Simulation summary

r2SCAN+rVV10 with HSE06 band edges run on Pd2Si(0001)/6H SiC(0001)B interface (remark: this method failed a lab check: a barrier's change between two metals on one substrate) finished: E_c − E_F at the interface = 1.60 eV, E_F − E_v at the interface = 1.31 eV
r2SCAN+rVV10 with HSE06 band edges run on WS2(0001)/SiC(111)B (F-43m) interface finished: valence band offset of the film with respect to the substrate = 0.16 eV, conduction band offset of the film with respect to the substrate = -0.56 eV
r2SCAN with HSE06 band edges run on a-SiO2–Tc3Ta interface (remark: a learned potential made the glass; doubtful) finished: E_F − E_v at the interface = 5.108 eV
r2SCAN+rVV10 with HSE06 band edges run on 1L MoSi2N4 contacted by graphite (remark: this method failed a lab check: a barrier's change between two contacts, against spectra) finished: E_c − E_F at the interface = 0.953 eV, E_F − E_v at the interface = 1.424 eV
HSE06 with r2SCAN's spin-orbit shift run on Mo0.75W0.25S2 on WTe2 finished: calculated band gap E_g of the bottom layer = 1.139 eV, calculated band gap E_g of the top layer = 2.064 eV
r2SCAN meta-GGA run on B occupying the Si site at the SiO2/Si(001) boundary, rough model, 1.69×10¹⁴ atoms/cm² (remark: a nearly equal site gives another shift; energies inside the insulator are largely the cost of charging the slab; an idealized interface; this method failed its lab check) finished: site energy w.r.t. the main interface site (substitutional, bulk-like Si) = 0.02 eV, energy change on moving the solute from the main interface site to a substitutional site in the 6th Si atomic layer = 0.03 eV, substitutional impurity energy in the third atomic plane of silicon, referenced to the principal interface site = 0.09 eV, E_rel (substitutional, Si atomic layer 2, main interface site = 0) = 0.00 eV, E(Si site, 1st atomic layer of Si) − E(main interface site) = 0.36 eV, E_rel (Si site, SiO2 interior, main interface site = 0) = 3.26 eV
r2SCAN with HSE06 band edges run on Sm/CdS(0001) metal-semiconductor junction (remark: this method failed a lab check: a barrier's change between two contacts on one III–V crystal; this method failed a lab check: a barrier's change between two nitrides or other such compounds on Si or Ge; 4f levels left out) finished: E_c − E_F at the interface = -0.17 eV, E_F − E_v at the interface = 2.33 eV
HSE06 with spin–orbit coupling run on InP–InxAl1−xAs (x = 0.5) heterointerface, strained to InP (110) finished: conduction band offset of the second layer with respect to the first layer = 0.220 eV, valence band offset of the first layer with respect to the second layer = -0.185 eV, calculated band gap E_g of the first layer = 1.384 eV, calculated band gap E_g of the second layer = 1.420 eV